{"formula": "Cs₃Mn₂O₄", "sg": "No. 70", "xc": "r2SCAN", "calculated Eg sampled on the k-grid (possibly larger than the full-zone gap, set to 0 when less than 0.1 eV) [eV]": 0.00}
{"formula": "Er₄Mn₁₃B₄", "sg": "No. 65", "xc": "PBE", "remark": "4f levels left out", "calculated Eg sampled on the k-grid (possibly larger than the full-zone gap, set to 0 when less than 0.1 eV) [eV]": 0.00}
{"formula": "FeZnTi₂O₆", "sg": "No. 1", "xc": "PBE+U", "calculated Eg sampled on the k-grid (possibly larger than the full-zone gap, set to 0 when less than 0.1 eV) [eV]": 2.19}
{"formula": "Nb2VRe3Ge3", "sg": "Ima2", "xc": "PBE", "calculated Eg sampled on the k-grid (possibly larger than the full-zone gap, set to 0 when less than 0.1 eV) [eV]": 0.00}
{"formula": "RbFeGaF₆", "sg": "No. 74", "xc": "r2SCAN", "calculated Eg sampled on the k-grid (possibly larger than the full-zone gap, set to 0 when less than 0.1 eV) [eV]": 1.19}
{"formula": "Ta₄Fe₃Ni₉", "sg": "No. 187", "xc": "PBE", "calculated Eg sampled on the k-grid (possibly larger than the full-zone gap, set to 0 when less than 0.1 eV) [eV]": 0.00}
{"formula": "SrNiMn₂O₆", "sg": "No. 12", "xc": "PBE+U", "calculated Eg sampled on the k-grid (possibly larger than the full-zone gap, set to 0 when less than 0.1 eV) [eV]": 0.00}
{"formula": "Mn₂RuO₄", "sg": "No. 64", "xc": "r2SCAN", "calculated Eg sampled on the k-grid (possibly larger than the full-zone gap, set to 0 when less than 0.1 eV) [eV]": 0.00}
{"formula": "CrAl₂F₉", "sg": "No. 164", "xc": "PBE+U", "calculated Eg sampled on the k-grid (possibly larger than the full-zone gap, set to 0 when less than 0.1 eV) [eV]": 3.87}
{"formula": "Mg2Gd2Al", "sg": "Fdd2", "xc": "PBE+U", "calculated Eg sampled on the k-grid (possibly larger than the full-zone gap, set to 0 when less than 0.1 eV) [eV]": 0.00}
{"formula": "Ca3FeGe2O8", "sg": "C2/c", "xc": "r2SCAN", "calculated Eg sampled on the k-grid (possibly larger than the full-zone gap, set to 0 when less than 0.1 eV) [eV]": 0.92}
{"formula": "Na2MnAlF7", "sg": "Imma", "xc": "r2SCAN", "calculated Eg sampled on the k-grid (possibly larger than the full-zone gap, set to 0 when less than 0.1 eV) [eV]": 3.37}
{"formula": "vanadium(III) metaphosphate (VP₃O₉)", "sg": "No. 9", "xc": "PBE+U", "calculated Eg sampled on the k-grid (possibly larger than the full-zone gap, set to 0 when less than 0.1 eV) [eV]": 2.34}
{"formula": "CuNiGe₂O₆", "sg": "No. 15", "xc": "r2SCAN", "calculated Eg sampled on the k-grid (possibly larger than the full-zone gap, set to 0 when less than 0.1 eV) [eV]": 0.96}
{"formula": "CsFeS₂O₈", "sg": "No. 164", "xc": "PBE+U", "calculated Eg sampled on the k-grid (possibly larger than the full-zone gap, set to 0 when less than 0.1 eV) [eV]": 1.99}
{"formula": "CrTeO₃F", "sg": "No. 14", "xc": "PBE+U", "calculated Eg sampled on the k-grid (possibly larger than the full-zone gap, set to 0 when less than 0.1 eV) [eV]": 2.51}